First-principles data

clean W(110) surface, tetrakis(dimethylamido)hafnium adsorbed, 1.13 nm² surface unit cell / r2SCAN+rVV10 / shortest distance from the molecule's Hf to the surface's W 2.97 Å / shortest distance from the molecule's N to the surface's W 2.30 Å / elongation of the molecule's most stretched Hf-N bond on adsorption 7 % / net Bader charge of the adsorbed molecule -0.37 e